First-principles data

We ran r2SCAN+rVV10 on Ca2CdSb2 [Cmc21, no. 36] and found that its E_f is -1.0 eV atom⁻¹.